DFT results

r2SCAN+rVV10 gives an isolated Ti adatom on Cu(110) under 3% biaxial compressive strain (remark: the adatom is metastable, as it's lower once it enters or rearranges the surface) a shortest interatomic distance to Cu at the equilibrium adsorption site (lowest in energy) of 2.52 angstrom, an elevation above the unadsorbed surface's outermost atom at the energetically lowest site of 1.32 angstrom, a QTAIM (Bader) charge at the minimum-energy site of 1.05 e and an absolute Hirshfeld spin moment of the adatom at its most stable site of 1.56 Bohr magnetons.